Calculated properties

optB88-vdW//rev-vdW-DF2 run on Ru(PF3)4* → Ru(PF3)3* + PF3* on Ru(0001) (remark: the same calculation in rev-vdW-DF2 missed its lab check; the saddle has no imaginary mode on a rigid slab) finished: activation energy from the adsorbed reactant = 0.05 eV
r²SCAN+rVV10//rev-vdW-DF2 run on reaction Mo((CH3)3CN)(N(CH3)2)2* → Mo(N(CH3)2)2* + (CH3)3CN* on Mo(111) (remark: the same calculation in rev-vdW-DF2 missed its lab check) finished: activation energy from the adsorbed reactant = 0.38 eV